Calculated properties

Crystal & Symmetry & System & Functional & Remark & me* [m_0] \\
\hline
monoclinic HfPtS₄ & P2/m, monoclinic & ε_biax = +1.6% in the (001) plane, all other strains zero & optB88-vdW & doubtful: the k-points may have missed a band edge, or a crossing of bands & 0.45 \\
trigonal LuCuNCl & P3m1, trigonal & - & PBEsol & - & 0.45 \\
MgCdSSe & R3m & - & PBE & - & 0.17 \\
monoclinic GaAl₅P₆ & Cm, monoclinic & -1.6% uniaxial deformation along [010] & LDA & - & 0.33 \\